Computed values

[TM] Ca3Mg3In2 (P-62m): density of states within about 0.2 eV of the Fermi energy = 0.608 states/eV per atom